Simulation summary

formula & symmetry & case & functional & remark & result \\
\hline
zirconium nitride bromide & R$\bar{3}$m, no. 166 & N vacancy (V$_{\mathrm{N}}$) & DD-RSH-CAM & further charges may be stable & transition level above valence band (+3/+2) 0.77 eV; transition level below conduction band (+3/+2) 2.13 eV; transition level above valence band (+2/+1) 1.17 eV; transition level below conduction band (+2/+1) 1.73 eV \\
VOF3 & P21/c & interstitial F & r2SCAN+rVV10 with HSE06 band edges & - & transition level above valence band (+1/0) 2.39 eV; transition level below conduction band (+1/0) 3.01 eV; transition level above valence band (0/-1) 3.11 eV; transition level below conduction band (0/-1) 2.29 eV \\
NbAg$_3$Se$_2$S$_2$ & Cmm2, no. 35 & N substituting for S (N$_{\mathrm{S}}$) & HSE & - & transition level above valence band (0/-1) 0.55 eV; transition level below conduction band (0/-1) 1.73 eV \\
beta-silicon nitride & - & H–P defect pair (H$_{\mathrm{i}}$–P$_{\mathrm{Si}}$) & r²SCAN & some electrons of P_Si–H_i(-4) may be the host's own; P_Si–H_i(-4) may not be converged & transition level above valence band (-2/-4) 4.68 eV \\
SmCsSiS$_4$ & P2$_1$2$_1$2$_1$, no. 19 & Al substituting for Si (Al$_{\mathrm{Si}}$) & r2SCAN+rVV10 with HSE06 band edges & 4f levels left out & transition level above valence band (0/-1) 0.96 eV; transition level below conduction band (0/-1) 2.86 eV \\
ordered ZnSn$_{0.5}$Si$_{0.5}$P$_2$ & I$\bar{4}$, no. 82 & H at an interstitial site (H$_{\mathrm{i}}$) & HSE & - & transition level above valence band (+1/-1) 1.33 eV; transition level below conduction band (+1/-1) 0.62 eV \\
Dy$_4$Ba$_3$O$_9$ & R32, no. 155 & O vacancy (V$_{\mathrm{O}}$), on the 9d position, fractional coordinates 0.56, 0, 0 & r2SCAN with HSE06 band edges & further charges may be stable; The perfect crystal gains by a distortion that a defect or a carrier set off in another calculation, so it is probably unstable at 0 K, and these numbers are for the undistorted form; 4f levels left out & transition level above valence band (+2/+1) 3.03 eV; transition level below conduction band (+2/+1) 1.68 eV; transition level above valence band (+1/0) 3.93 eV; transition level below conduction band (+1/0) 0.78 eV \\
ordered Hf$_{0.5}$Zr$_{0.5}$O$_2$ & Pc, no. 7 & Sr–Ga defect pair (Sr$_{\mathrm{Hf}}$–Ga$_{\mathrm{Hf}}$), long-range-ordered alloy & HSE & the host may rearrange around Ga_Hf–Sr_Hf(0); the host may rearrange around Ga_Hf–Sr_Hf(-1) & transition level above valence band (0/-1) 0.73 eV; transition level below conduction band (0/-1) 4.85 eV \\
CsTbZnSe3 & Cmcm & F on Se's site, site 8f at 0 0.38 0.56 & r2SCAN+rVV10 with HSE06 band edges & 4f levels left out & transition level above valence band (+1/-1) 2.08 eV; transition level below conduction band (+1/-1) 0.91 eV \\
MoTmO$_4$F & C2/m, no. 12 & S substituting for F (S$_{\mathrm{F}}$) & r2SCAN with HSE06 band edges & further charges may be stable; 4f levels left out & transition level above valence band (+3/+2) 1.68 eV; transition level below conduction band (+3/+2) 3.54 eV; transition level above valence band (+2/+1) 2.19 eV; transition level below conduction band (+2/+1) 3.03 eV; transition level above valence band (+1/-1) 3.39 eV; transition level below conduction band (+1/-1) 1.83 eV \\
kesterite Cu2ZnGeS4 & I-4 & Ge on Zn's site & r2SCAN with HSE06 band edges & further charges may be stable & transition level above valence band (+2/+1) 0.67 eV; transition level below conduction band (+2/+1) 1.23 eV; transition level above valence band (+1/0) 0.92 eV; transition level below conduction band (+1/0) 0.98 eV \\
ordered AgGaTe$_{0.5}$Se$_{1.5}$ & C2, no. 5 & N substituting for Se (N$_{\mathrm{Se}}$), 2b site (0, 0.26, 0.5) & r2SCAN+rVV10 with HSE06 band edges & - & transition level above valence band (0/-1) 0.04 eV; transition level below conduction band (0/-1) 1.33 eV \\
ordered ZnTe$_{0.2}$Se$_{0.8}$ & I$\bar{4}$m2, no. 119 & Se on the Zn site (Se$_{\mathrm{Zn}}$), atomic position 4e: 0, 0, 0.19 & HSE & - & transition level above valence band (+2/+1) 0.05 eV; transition level below conduction band (+2/+1) 2.02 eV; transition level above valence band (+1/0) 0.30 eV; transition level below conduction band (+1/0) 1.77 eV; transition level above valence band (0/-2) 1.68 eV; transition level below conduction band (0/-2) 0.39 eV \\
Ga$_3$O$_7$P & R3m, no. 160 & native O interstitial (O$_{\mathrm{i}}$) & DD-RSH-CAM & further charges may be stable & transition level above valence band (+2/+1) 1.66 eV; transition level below conduction band (+2/+1) 5.77 eV; transition level above valence band (+1/0) 3.30 eV; transition level below conduction band (+1/0) 4.13 eV; transition level above valence band (0/-2) 4.67 eV; transition level below conduction band (0/-2) 2.76 eV \\
CuYTe$_2$ & P3m1, no. 156 & Cu on the Y site (Cu$_{\mathrm{Y}}$) & r2SCAN+rVV10 with HSE06 band edges & further charges may be stable & transition level above valence band (0/-1) 0.02 eV; transition level below conduction band (0/-1) 1.10 eV; transition level above valence band (-1/-2) 0.08 eV; transition level below conduction band (-1/-2) 1.04 eV \\
olivine-type Ca$_2$SiSe$_4$ & - & Si on the Se site (Si$_{\mathrm{Se}}$), on the 8d position, fractional coordinates 0.17, 0.54, 0.26 & r2SCAN+rVV10 with HSE06 band edges & further charges may be stable & transition level above valence band (0/-1) 2.34 eV; transition level below conduction band (0/-1) 1.12 eV; transition level above valence band (-1/-2) 3.02 eV; transition level below conduction band (-1/-2) 0.43 eV \\